{"formula": "alpha-Zr2O(PO4)2", "sg": "C2/m", "xc": "hybrid DFT (HSE06)", "calculated smallest valence-to-conduction band separation at the same k-point [eV]": 6.22, "calculated electronic band gap Eg with SOC included [eV]": 6.04}
{"formula": "Sr23CuSn4O32", "sg": "P2/m", "xc": "r2SCANh", "calculated band gap [eV]": 2.0}
{"formula": "Cr2B3", "sg": "Cmcm", "case": "(170) surface plane", "xc": "DFT (r2SCAN)", "WF [eV]": 4.9}
{"formula": "orthorhombic lead(II) zirconate", "case": "Na_{i}", "xc": "the study of a defect (r2SCAN, against HSE06's band edges)", "mid-gap defect formation energy in the most favourable chemical-potential limit [eV]": 1.56, "formation energy of the interstitial with the Fermi level at midgap, referenced to the pure element [eV]": 0.00}
{"formula": "BiMg2VO6", "sg": "Cmcm", "xc": "r2SCANh", "heat of formation [eV/atom]": -2.5}
{"formula": "Ag2SnTe2S", "sg": "Cmc2_1", "case": "Pd_{i}", "xc": "r2SCAN+rVV10, against HSE06's band edges", "donor transition level below the conduction band minimum [eV]": 0.49, "depth of the defect's deepest level from the nearer band edge [eV]": 0.10}
{"formula": "MgZn2Te3", "sg": "Imm2", "xc": "hybrid DFT (HSE06)", "calculated band gap [eV]": 2.6}
{"formula": "UMn4Al8", "sg": "I4/mmm", "case": "(110) surface plane", "xc": "DFT (r2SCAN)", "WF [eV]": 4.5}
{"formula": "YAg8Ga7O16", "sg": "P1", "case": "(10-2) surface plane", "xc": "DFT (r2SCAN)", "E_surf [J m-2]": 1.0}
{"formula": "Ba4Sb2O", "sg": "I4mm", "xc": "G₀W₀@r2SCAN (with r2SCAN's spin-orbit coupling added)", "calculated lowest direct G₀W₀ quasiparticle gap including SOC [eV]": 1.34, "calculated ΔEg (direct minus fundamental, SOC-corrected G0W0) [eV]": 0.00}
{"formula": "NbB3", "sg": "C2/c", "case": "dilute Mo impurity", "xc": "DFT (r2SCAN)", "solution energy of Mo [eV]": -1.12, "enthalpy of dissolution per Mo atom at saturation [eV]": 0.22, "ΔV_rel(Mo) [Å3]": -1.7}
{"formula": "MgHgCd2Te4", "sg": "I-42m", "xc": "r2SCAN+rVV10", "shear modulus μ [GPa]": 13, "Young's modulus (Y) [GPa]": 36}